At the ωB97M-V//r²SCAN+rVV10 level, the reaction Mo(CO)6 → Mo(CO)5* + CO on amorphous HfO2 surface with 6.7 F atoms per nm² (1.19 nm² surface unit cell) (remark: not checked against measurements; one patch of a glass that a learned potential made; the slab has a lower form) shows an E(adsorbed products) − E(separated reactants) of 0.05 eV, a ΔEr for non-interacting reactants going to non-interacting products of 0.43 eV, a reaction energy from the separated reactants to the separated products, with the surface annealed of 0.24 eV and a reaction energy for desorption of the gaseous product of 0.38 eV.

At the RPBE//r²SCAN+rVV10 level, the reaction O-H* + Hf(OtBu)4 → O-Hf(OtBu)3* + tBuOH (Hf(OtBu)4 = tetrakis(tert-butoxo)hafnium) on TiN(111), with a full layer of O in the places of the next N, and H on one O in three (1.62 nm² cell) (remark: not checked against measurements; the gaseous product is hardly bound there) shows an E(adsorbed products) − E(separated reactants) of 2.06 eV.

At the optB88-vdW//r²SCAN+rVV10 level, the reaction O-H* + Ru(PhEt)(Et-chd) → O-Ru(PhEt)(Et-chd·H)* (Ru(PhEt)(Et-chd) = (1-ethyl-1,4-cyclohexadiene)(ethylbenzene)ruthenium) on amorphous MoO3 slab with a surface OH density of 4.1 per nm², modeling the native oxide on molybdenum (1.46 nm² surface unit cell) (remark: not checked against measurements; one patch of a glass that a learned potential made) shows a reaction energy to the adsorbed products relative to the separated reactants (annealed surface) of -1.95 eV.

According to optB88-vdW//r²SCAN+rVV10, the reaction [C4H9S]* + AlCl3 → Cl* + [C4H9S]AlCl2* at a full inhibitor layer of butanethiol (bound by BuSH → C4H9S* + ½ H2; 6.1 per nm²), less one molecule per cell, on W(110) (clean surface) (1.48 nm² surface unit cell) (remark: not checked against measurements; other bonds change too; the reference layer relaxed to a lower form) has an E(adsorbed products) − E(separated reactants) of -1.35 eV and a ΔEr for non-interacting reactants going to non-interacting products of 1.42 eV.

According to optB88-vdW//r²SCAN+rVV10, the reaction [C4H9S]* + Ru(tmm)(CO)3 → [C4H9S]Ru(tmm)(CO)2* + CO (Ru(tmm)(CO)3 = tricarbonyl(trimethylenemethane)ruthenium) at a full inhibitor layer of butanethiol (bound by BuSH → C4H9S* + H*; 0.7 per nm²) on dehydrated a-SiO2 (1.4 free OH nm⁻², strained and exposed Si) (1.45 nm² surface unit cell) (remark: not checked against measurements; one patch of a glass that a learned potential made; the slab has a lower form) has an E(adsorbed products) − E(separated reactants) of 0.06 eV and a ΔEr for non-interacting reactants going to non-interacting products of 0.32 eV.

According to rev-vdW-DF2//r²SCAN+rVV10, the reaction Ru(tmm)(CO)3 → C7H5O3Ru* + H* (by C-H scission; Ru(tmm)(CO)3 = tricarbonyl(trimethylenemethane)ruthenium) at a full inhibitor layer of FC6H4NH2 (bound by FC6H4NH2 → C6H5NF* + ½ H2; 2.5 per nm²), less one molecule per cell, on bare Ru(0001) (1.57 nm² cell) (remark: not checked against measurements) has an E(adsorbed products) − E(separated reactants) of -1.60 eV.

At the r²SCAN+rVV10 level, the reaction C4H10O3P* + H2 → BuPO3H2 + H* at a full inhibitor layer of butylphosphonic acid (bound by BuPO3H2 → PC4H10O3* + ½ H2; 5.9 per nm²) on Mo(110) (clean surface) (1.54 nm² surface unit cell) (remark: this method missed its lab check on layers' densities and losses; other bonds change too) shows an E(adsorbed products) − E(separated reactants) of 1.04 eV, a ΔEr for non-interacting reactants going to non-interacting products of 1.15 eV and a reaction energy for desorption of the gaseous product of 0.11 eV.

At the r²SCAN+rVV10 level, the reaction [C6H6N]* + Si(NCO)4 → NCO* + [C6H6N]Si(NCO)3 at a full inhibitor layer of aniline (bound by aniline → C6H6N* + ½ H2; 5.4 per nm²), less one molecule per cell, on Cu(111) (clean surface) (1.48 nm² surface unit cell) (remark: not checked against measurements) shows an E(adsorbed products) − E(separated reactants) of -0.84 eV and a ΔEr for non-interacting reactants going to non-interacting products of -0.18 eV.

At the HSE06-D3(BJ)//r²SCAN+rVV10 level, the reaction WF5* + H2 → WHF4* + HF on a-Si3N4 with chemisorbed WF5 (NH2: 4.3 nm⁻², NH: 4.3 nm⁻², formed via N-H* + WF6 → N-WF5* + HF) (1.16 nm² surface unit cell) (remark: not checked against measurements; its edge-sharing tetrahedra may be unusually reactive; one patch of a glass that a learned potential made; the precursor's own reaction is doubtful; the slab has a lower form) shows an E(adsorbed products) − E(separated reactants) of 0.60 eV, a reaction energy from the separated reactants to the separated products, with the surface annealed of 0.96 eV and a reaction energy for desorption of the gaseous product of 0.62 eV.